crystal & functional & energy from the start [eV] \\
\hline
Si: the Si(001) surface with 2 Cl and 1 O added, structure 094ca9 & PBEsol & -0.76 \\